At the r2SCAN level, ordered SnTa0.5Nb0.5S2 in No. 187 shows an interband ε2 (3 eV) of 10 and an interband ε2 (5 eV) of 12. At the r2SCAN level, Nb5Ge in No. 65 shows an interband ε2 (0.5 eV) of 111, an interband ε2 (0.75 eV) of 66, an interband ε2 (1 eV) of 49, an interband ε2 (1.25 eV) of 47, an interband ε2 (1.5 eV) of 43 and an interband ε2 (2 eV) of 26. According to r2SCAN, HfCu2Al5 in No. 139 has an interband ε2 (3 eV) of 26 and an interband ε2 (5 eV) of 7.9. At the r²SCAN+rVV10 level, Ca4YSe5 in No. 87 shows an interband ε2 (3 eV) of 0.25 and an interband ε2 (5 eV) of 6.8. At the r2SCAN level, MgHfZrIn in No. 129 shows an interband ε2 (0.5 eV) of 52, an interband ε2 (0.75 eV) of 52, an interband ε2 (1 eV) of 45, an interband ε2 (1.25 eV) of 40, an interband ε2 (1.5 eV) of 30 and an interband ε2 (2 eV) of 26. According to r2SCAN, Ta3NbMo8 in Immm has an interband ε2 (0.5 eV) of 45, an interband ε2 (0.75 eV) of 40, an interband ε2 (1 eV) of 44, an interband ε2 (1.25 eV) of 36, an interband ε2 (1.5 eV) of 31 and an interband ε2 (2 eV) of 24. According to r2SCAN, MgCu2As2 in I4/mmm has an interband ε2 (0.5 eV) of 58, an interband ε2 (0.75 eV) of 53, an interband ε2 (1 eV) of 36, an interband ε2 (1.25 eV) of 24, an interband ε2 (1.5 eV) of 17 and an interband ε2 (2 eV) of 9.9. According to r2SCAN, Ni2Zn2Al in Imma has an interband ε2 (3 eV) of 8.9 and an interband ε2 (5 eV) of 8.2. According to r2SCAN, CrRhAl2 in No. 225 has an interband ε2 (0.5 eV) of 16, an interband ε2 (0.75 eV) of 15, an interband ε2 (1 eV) of 17, an interband ε2 (1.25 eV) of 15, an interband ε2 (1.5 eV) of 14 and an interband ε2 (2 eV) of 12. According to r²SCAN+rVV10, CaIn3Bi2 in No. 15 has an interband ε2 (3 eV) of 11 and an interband ε2 (5 eV) of 3.9. At the r2SCAN level, Ti2NiP in No. 11 shows an interband ε2 (0.5 eV) of 66, an interband ε2 (0.75 eV) of 57, an interband ε2 (1 eV) of 32, an interband ε2 (1.25 eV) of 23, an interband ε2 (1.5 eV) of 22 and an interband ε2 (2 eV) of 18. At the r2SCAN level, CaCuAgIn in No. 216 shows an interband ε2 (3 eV) of 4.9 and an interband ε2 (5 eV) of 6.3. According to r2SCAN, CaMg2Al2 in I4/mmm has an interband ε2 (0.5 eV) of 20, an interband ε2 (0.75 eV) of 17, an interband ε2 (1 eV) of 33, an interband ε2 (1.25 eV) of 23, an interband ε2 (1.5 eV) of 34 and an interband ε2 (2 eV) of 13. At the r2SCAN level, HfNbAl4 in No. 216 shows an interband ε2 (3 eV) of 19 and an interband ε2 (5 eV) of 14. According to r2SCAN, Sr2IrZn3 in No. 69 has an interband ε2 (3 eV) of 9.4 and an interband ε2 (5 eV) of 2.5. At the r2SCAN level, Ca2ScPd5Zn2 in No. 127 shows an interband ε2 (3 eV) of 6.6 and an interband ε2 (5 eV) of 6.4. According to r2SCAN, AgAuZn6 in No. 148 has an interband ε2 (0.5 eV) of 49, an interband ε2 (0.75 eV) of 37, an interband ε2 (1 eV) of 36, an interband ε2 (1.25 eV) of 27, an interband ε2 (1.5 eV) of 34 and an interband ε2 (2 eV) of 28. At the r2SCAN level, PdGa8 in No. 139 shows an interband ε2 (0.5 eV) of 218, an interband ε2 (0.75 eV) of 112, an interband ε2 (1 eV) of 56, an interband ε2 (1.25 eV) of 40, an interband ε2 (1.5 eV) of 32 and an interband ε2 (2 eV) of 20. At the r²SCAN+U level, RaCeMn2O5 in No. 123 shows an interband ε2 (3 eV) of 1.0 and an interband ε2 (5 eV) of 2.0. According to r2SCAN, Y2VNi9 in P4/mmm has an interband ε2 (0.5 eV) of 14, an interband ε2 (0.75 eV) of 30, an interband ε2 (1 eV) of 41, an interband ε2 (1.25 eV) of 51, an interband ε2 (1.5 eV) of 41 and an interband ε2 (2 eV) of 35. According to r2SCAN, HfPd5As in No. 123 has an interband ε2 (3 eV) of 15 and an interband ε2 (5 eV) of 8.8. According to r2SCAN, Y5Ge6 in Cmmm has an interband ε2 (0.5 eV) of 48, an interband ε2 (0.75 eV) of 30, an interband ε2 (1 eV) of 27, an interband ε2 (1.25 eV) of 26, an interband ε2 (1.5 eV) of 22 and an interband ε2 (2 eV) of 15. At the r2SCAN level, SrCu2BS4 in No. 121 shows an interband ε2 (3 eV) of 0.59 and an interband ε2 (5 eV) of 6.5. At the r2SCAN level, Y3Ir2Ga in P4/mmm shows an interband ε2 (3 eV) of 11 and an interband ε2 (5 eV) of 11.